Calculated properties

compound	symmetry	system	theory	remark	result
BaCaZr2O6	P4/mmm	-	HSE06@PBE	-	theoretical smallest valence-to-conduction band gap at the same k-point 5.465 eV
Pb2CdSn3Te6	P4/mmm	-0.5% strain applied along the [110] axis	DFT (PBE)	-	strain-induced change in total energy 0.274 meV/atom; longitudinal stress in uniaxial tension (+) or compression (−) -0.533 GPa
MoVF6Cl2	Fm-3m	-	DFT (PBE)	not the ground state	average volume per atom 13.6 Å³ per atom
SnCd3Se2Te2	P4mm	-	rev-vdW-DF2	-	mean density of states in a window of roughly ±0.2 eV centred on EF 0.250 states/eV per atom